Computed values

the gas-phase reaction Sn(tBu)(NMe2)3 + NH3 → Sn(tBu)(NH2)(NMe2)2 + HNMe2 was studied in CCSD(T)//PBE0-D3(BJ) (remark: not checked against measurements; the barrier from the reactants' complex may be much higher), where its one-step barrier height in enthalpy at 298 K with respect to the free reactants equals 44.5 kJ/mol. Within r2SCAN-D4//ωB97X-D3(BJ), the gas-phase protolysis WH2Cp2 + N2H4 → WH2(NH2NH)Cp + CpH (remark: the same calculation in ωB97M-V missed its lab check on activation energies) is found to have an activation enthalpy at 298 K relative to the separated reactants on the singlet surface of 125.8 kJ/mol. Within r2SCAN-D4//ωB97X-D3(BJ), the gas-phase abstraction Ru(CH2CHCHCH2)(PhEt) + OH → Ru(cyclo[C(CHCH3)CHCHCHCHCH])(CH2CHCHCH2) + H2O (PhEt: ethylbenzene) (remark: the same calculation in ωB97M-V missed its lab check on activation energies) is found to have an enthalpy of the doublet transition state relative to the separated reactants at 298 K of -89.9 kJ/mol. the ligand-exchange pathway from BBr3 + Si2H6 to BHBr2 + SiH3SiH2Br in the gas phase was studied in CCSD(T)//ωB97X-D3(BJ) (remark: not checked against measurements; its basis overbinds saddles with such heavy atoms, so the barrier is probably too low), where its activation enthalpy at 298 K relative to the separated reactants on the singlet surface equals 82.1 kJ/mol. the gas-phase reaction B(iPr)3 → BH(iPr)2 + propene was studied in PBE0-D3(BJ) (remark: the same calculation in ωB97M-V missed its lab check; the saddle lies below the separated products), where its enthalpy of activation at 298 K (one step) equals 127.8 kJ/mol and its one-step activation entropy at 298 K and 1 bar equals -17 J/(mol K). Within PBE0-D3(BJ)//ωB97M-V, the gas-phase reaction Se(vinyl)2 → SeH(vinyl) + C2H2 (remark: not checked against measurements) is found to have an enthalpy of activation at 298 K (one step) of 319.6 kJ/mol. the gas-phase reaction Si(CH3)3(N(CH3)2) + cyclo[NHSiH2NHSiH2] → Si(CH3)3(cyclo[NSiH2NHSiH2]) + HN(CH3)2 (second reactant: a molecular model of a silazane ring of two Si; surface modeled: silicon nitride) was studied in PW6B95-D3(BJ)//ωB97X-D3(BJ) (remark: not checked against measurements; a structure keeps a stray imaginary mode), where its activation enthalpy at 298 K relative to the separated reactants on the singlet surface equals 107.4 kJ/mol. the gas-phase reaction ZrCp(NMe2)3 + NH3 → Zr(NH2)(NMe2)3 + CpH was studied in ωB97M(2)//PBE0-D3(BJ) (remark: not checked against measurements; the barrier from the reactants' complex may be much higher), where its one-step barrier height in enthalpy at 298 K with respect to the free reactants equals 137.7 kJ/mol. Within PBE0-D3(BJ), the gas-phase reaction Ni(MeCp)2 + NH3 → Ni(MeCp)(NH2) + MeCpH (remark: not checked against measurements; the barrier from the reactants' complex may be much higher) is found to have a one-step barrier height in enthalpy at 298 K with respect to the free reactants of 119.9 kJ/mol and an entropic term ΔS‡ of the one-step barrier at 298 K and 1 bar, measured from separated reactants of -152 J/(mol K). the gas-phase reaction HfCl4 + SiH(NH2)3 → HfHCl3 + SiCl(NH2)3 (second reactant: a molecular model of a hydride on nitride; surface modeled: silicon nitride) was studied in PW6B95-D3(BJ)//ωB97X-D3(BJ) (remark: not checked against measurements; the saddle lies below the separated products; another of the model's groups binds in the highest saddle, which may lie too low; a lower saddle may exist), where its activation enthalpy at 298 K relative to the separated reactants on the singlet surface equals -7.1 kJ/mol. the gas-phase abstraction Ru(EtCp)(dmpd) + H → Ru(CH3C(CH2)CHC(CH2)CH2)(EtCp) + H2 (dmpd: 2,4-dimethylpentadienyl) was studied in ωB97M-V//ωB97X-D3(BJ) (remark: this method missed its lab check on activation energies), where its enthalpy of the doublet transition state relative to the separated reactants at 298 K equals 28.4 kJ/mol. the homogeneous gas-phase protolytic reaction between GaF3 and HCl producing GaClF2 and HF was studied in ωB97M-V//ωB97X-D3(BJ) (remark: this method missed its lab check on activation energies; the saddle lies below the separated products), where its activation enthalpy at 298 K relative to the separated reactants on the singlet surface equals -34.3 kJ/mol.